When KCaScBr6 [P-31c] is calculated with r2SCAN+rVV10, the distance to the next valence band is 0.00 eV.
We ran r²SCAN on BaCa2ZnO4 [Cmcm, no. 63] and found that its electron mass (along a) is 0.35 m_e, its electron mass (along b) is 1.2 m_e and its electron mass (along c) is 1.3 m_e.
When Sr2Pt4ZnAs3 [P-4m2, no. 115] is calculated with r²SCAN, the mean Bader charge (Sr) is 1.44 e, the mean Bader charge (Pt) is -0.79 e, the mean Bader charge (Zn) is 0.44 e and the mean Bader charge (As) is -0.06 e.
When KNa2TaS4 [Pmn2_1, no. 31] is calculated with r2SCAN+rVV10, the mean Bader charge (K) is 0.83 e, the mean Bader charge (Na) is 0.87 e, the mean Bader charge (Ta) is 2.10 e and the mean Bader charge (S) is -1.17 e.
We ran r2SCAN + SOC on BaZnSiS4 [Fdd2, no. 43] and found that its valence spin splitting is 0.00 meV and its conduction spin splitting is 0.00 meV.
We ran r²SCAN on La2Rh2H5 [Imma, no. 74] and found that its interband ε2 (0.5 eV) is 37, its interband ε2 (0.75 eV) is 12, its interband ε2 (1 eV) is 6.6, its interband ε2 (1.25 eV) is 5.4, its interband ε2 (1.5 eV) is 6.0 and its interband ε2 (2 eV) is 6.0.
We ran r2SCAN+rVV10 on C18H48Ge4Si [R3, no. 146] and found that its bulk modulus is 10 GPa.
We ran r²SCAN on Hf2ZrBi [P2_1/m, no. 11] and found that its states at the Fermi level per eV per atom of its element (Hf 5d) is 0.84, its states at the Fermi level per eV per atom of its element (Zr 4d) is 1.22, its states at the Fermi level per eV per atom of its element (Bi 6s) is 0.014 and its states at the Fermi level per eV per atom of its element (Bi 6p) is 0.12.